{"formula": "Ni3S8", "sg": "R-3, #148", "xc": "DFT-r2SCAN", "average QTAIM charge of Ni [e]": 0.77, "average QTAIM charge of S [e]": -0.29}